First-principles data

Calculations on H2Cl2O5 (space group P1, #1) with r2SCAN+D4 yield a mean atomic volume of 13.7 Å³/atom. With r2SCAN, we obtain for SrPd2Cd2 (space group I4/mmm) a net spin moment of 0.00 μ_B/atom. Calculations on CoBa3O5 (space group I4/mcm, #140) with r2SCAN+rVV10 yield a maximum magnetic moment on an individual atom of 2.90 μ_B, a net magnetization of 0.00 T and an E(lowest non-FM order) − E(FM) of -2 meV per magnetic atom. Calculations on Mn2NaPN4 (space group I-42m, #121) with r2SCAN yield an enthalpy of formation of -0.59 eV atom⁻¹. Calculations on PbBiO2I (lead bismuth oxyiodide) (space group C2/m, #12) with HSE06 yield an enthalpy of formation of -1.07 eV atom⁻¹. Calculations on SnAlSr (space group P63/mmc, #194) with r2SCAN yield a calculated density of 4.48 g/cm^3, an energy above the lowest-energy combination of other phases of 1 meV/atom, a cohesive energy of 3.41 eV atom⁻¹ and a density of states at the Fermi level of 0.16 per eV per atom. With r2SCAN+rVV10, we obtain for Zn2V2O7 (zinc pyrovanadate) (space group P-31m, #162) an enthalpy of formation of -2.24 eV atom⁻¹. Calculations on CrVO4-type aluminum phosphate with r2SCAN yield an enthalpy of formation of -2.81 eV atom⁻¹. Measurements on AlPO4 (phase not stated) find a formation enthalpy of -1733.8 kJ/mol, or -2.9949 eV/atom (single crystal, 298 K).